Computed values

Compound  Symmetry  Functional  Result
Mg2TaNb3N6 (magnesium tantalum niobium nitride)  C2/m  DFT (r2SCAN)  quadrupole coupling size (Ta) 1059 MHz; highest NQR line (Ta) 223 MHz
Zr-Mn-Ni-Al compound ZrMnNiAl5  I4mm  DFT (r2SCAN)  quadrupole coupling size (Mn) 10.9 MHz; highest NQR line (Mn) 3.27 MHz; field gradient Vzz (Ni) 1.13 ×10²¹ V/m²; field gradient's asymmetry (Ni) 0.00; quadrupole coupling size (Ni) 4.43 MHz; highest NQR line (Ni) 2.21 MHz
CaLaCrMoO6  Pc  r2SCAN+U  quadrupole coupling size (La) 49.8 MHz; highest NQR line (La) 10.1 MHz; field gradient Vzz (Cr) -2.30 ×10²¹ V/m²; field gradient's asymmetry (Cr) 0.67; quadrupole coupling size (Cr) 8.36 MHz; highest NQR line (Cr) 4.48 MHz
Na2NiVS4  P-1  DFT (r2SCAN)  quadrupole coupling size (V) 3.86 MHz; highest NQR line (V) 0.750 MHz
Li2CaTa2O7 (lithium calcium tantalum oxide)  Cmcm  DFT (r2SCAN)  quadrupole coupling size (Ca) 3.00 MHz; highest NQR line (Ca) 0.632 MHz; field gradient Vzz (Ta) -15.5 ×10²¹ V/m²; field gradient's asymmetry (Ta) 0.24; quadrupole coupling size (Ta) 1188 MHz; highest NQR line (Ta) 253 MHz
Ba2Zn3As2O2  I4/mmm  DFT (r2SCAN)  quadrupole coupling size (As) 13.5 MHz; highest NQR line (As) 6.77 MHz; field gradient Vzz (O) 7.70 ×10²¹ V/m²; field gradient's asymmetry (O) 0.51; quadrupole coupling size (O) 4.77 MHz; highest NQR line (O) 1.37 MHz
CuNi2Ge4O12  P-1  r2SCAN+U  quadrupole coupling size (Ni) 3.68 MHz; highest NQR line (Ni) 2.07 MHz
Ba2CuOsO6 (barium copper osmium oxide)  I4/mmm  r2SCAN+U  quadrupole coupling size (Cu) 100 MHz; highest NQR line (Cu) 50.2 MHz